First-principles data

Formula & Case & Functional & Remark & log10 of the reverse rate coefficient in s⁻¹ per surface site at 300 °C, for unit coverages of the reacting species \\
\hline
reaction Ru(C2H4)Cp(CO)2* → RuCp(CO)2* + C2H4* on Ru(0001) & - & harmonic transition-state theory on RPBE//rev-vdW-DF2 & the path may rise further; only an estimate, as no saddle converged & 2.2 \\
decomposition of adsorbed Rh(cyclo[C(CHCH3)CHCHCHCH])(1,5-cyclooctadiene) to adsorbed Rh(1,5-cyclooctadiene) and adsorbed cyclo[C(CHCH3)CHCHCHCH] on the (211) surface of rhodium & cod: 1,5-cyclooctadiene & harmonic transition-state theory on RPBE//rev-vdW-DF2 & - & -0.7 \\